Calculated properties

compound, symmetry, theory, result
Ag5TeSe2, "I4/mmm, no. 139", r2SCAN+rVV10, Ag 4d orbital occupancy per atom 9.8; mean energy of the filled silver 4d states measured from the Fermi level -4.13 eV; Te 5s orbital occupancy per atom 1.9; mean energy of the filled tellurium 5s states measured from the Fermi level -11.17 eV; Te 5p orbital occupancy per atom 4.7; mean energy of the filled tellurium 5p states measured from the Fermi level -2.63 eV
intermetallic La4AgGa2, "R-3m, no. 166", DFT (r2SCAN), Ga 4s orbital occupancy per atom 1.2; mean energy of the filled gallium 4s states measured from the Fermi level -5.77 eV; Ga 4p orbital occupancy per atom 2.3; mean energy of the filled gallium 4p states measured from the Fermi level -1.11 eV